Calculated properties

antipolar orthorhombic (Pbca) Hf0.25Zr0.75O2 with Ba on 3.12% of the cation sites and compensating vacancies on 1.56% of the O sites, stress-free, one quasi-random Zr24Hf7BaO63 cell by DFT (LDA) (remark: not checked against measurements) → shortest pseudocubic lattice parameter 4.979 Å, length of the middle pseudocubic axis 5.053 Å, long-axis lattice parameter of the pseudocubic cell 5.223 Å